ScIrSb (P-62m); GGA-PBEsol (remark: without LO-TO splitting); highest optical phonon frequency at Γ: 258 1/cm
InGaO3 (R32), (0001) in-plane biaxial strain of -2.4%; PET-OMat-S (machine-learned potential); E_strain: 14.73 meV per atom; mean in-plane stress (negative in compression): -8.694 GPa